Computed values

ScB5N6 (space group P-6m2) | PBE+D3(BJ) | density 2.409 g/cm³ | mean distance to the nearest neighbour 1.588 Å | lattice constant a 2.750 Å | lattice constant c 19.27 Å | mean distance from the Sc site to its 3 nearest neighbours 1.588 Å
ordered Si0.5Sn0.5 (space group P6_3mc) | PBEsol | density 4.538 g/cm³ | mean distance to the nearest neighbour 2.590 Å | lattice constant a 4.222 Å | lattice constant c 6.960 Å | mean distance from the Sn site to its 4 nearest neighbours 2.594 Å
AgCoAsCl (space group R3m) | PBEsol | density 6.797 g/cm³ | mean distance to the nearest neighbour 2.365 Å | lattice constant a 3.232 Å | lattice constant c 22.46 Å | mean distance from the Co site to its 6 nearest neighbours 2.364 Å
CuPAsI (space group Pmm2) | PBEsol | density 6.010 g/cm³ | mean distance to the nearest neighbour 2.496 Å | lattice constant a 3.399 Å | lattice constant b 4.279 Å | lattice constant c 5.630 Å | mean distance from the Cu site to its 8 nearest neighbours 2.925 Å
LiSbSe2 (space group P3m1) | PBEsol | density 4.239 g/cm³ | mean distance to the nearest neighbour 2.640 Å | lattice constant a 4.741 Å | lattice constant c 5.768 Å | mean distance from the Li site to its 4 nearest neighbours 2.739 Å
AuCd4 (space group Ccce) | PBE | density 9.056 g/cm³ | mean distance to the nearest neighbour 2.846 Å | lattice constant a 5.936 Å | lattice constant b 12.75 Å | lattice constant c 6.268 Å | mean distance from the Cd site to its 4 nearest neighbours 2.936 Å
ZrSiC2 (space group P63mc) | PBE | density 4.415 g/cm³ | mean distance to the nearest neighbour 1.962 Å | lattice constant a 3.376 Å | lattice constant c 10.92 Å | mean distance from the Zr site to its 4 nearest neighbours 2.150 Å
ReTe2 (space group P-3m1) | rVV10 | density 9.149 g/cm³ | mean distance to the nearest neighbour 2.748 Å | lattice constant a 3.841 Å | lattice constant c 6.270 Å | shortest distance from Re to another atom 2.748 Å; vs expt.: ReTe2 (orthorhombic, Pbca): density = 9.712 g/cm³ (X-ray density)